According to r²SCAN with semicore states, an O atom (bonded to 2 Ga and 1 Zn at 1.80 to 2.02 Å) in amorphous In-Ga-Zn oxide (In:Ga:Zn = 1:2:1) (defect-free, quenched sample 3) (remark: such values missed their lab check; a learned potential made the glass) has a C_Q(¹⁷O) of 4.97 MHz.
At the RPBE on rescaled r²SCAN geometries level, one additional H atom incorporated in an amorphous Ta36Si14N50 matrix (mean over cells, most stable site half filled in equilibrium with ideal H2 gas) (remark: not checked against measurements; a cell of the glass isn't fully settled; a learned potential made the glass) shows a gas pressure at 25 °C as log₁₀(p/bar) of -0.6, a gas pressure at 100 °C as log₁₀(p/bar) of 0.9 and a gas pressure at 400 °C as log₁₀(p/bar) of 3.7.